Computed values

first-order saddle point for OH⁻-induced cleavage of the In-O bond of InCl2(H2O)-OIn(OH)2(H2O) (In2O3 cluster), in water, 3 further explicit waters, etchant at 1 mol/L, hydrolysis; at this point: In-O breaks / ωB97M-V/SMD//B3LYP-D4 / In-O Wiberg bond order (bond to the leaving group): 0.07 / q_IAO(central In): 1.31 e / IAO-derived partial atomic charge on the O being displaced: -0.99 e
intermediate (IM) on the aqueous-phase pathway for In–O bond breaking by HF in the InCl2(H2O)-OIn(OH)2(H2O) cluster model of In2O3, 3 further explicit waters, etchant at 1 mol/L, a path on which the metal first binds the new group; at this point: with the bond whole and a new group other than water on the metal / ωB97M-V/SMD//B3LYP-D4 / In-O Wiberg bond order (bond to the leaving group): 0.37 / q_IAO(central In): 1.35 e / IAO-derived partial atomic charge on the O being displaced: -0.91 e / In-F WBO (newly formed bond): 0.35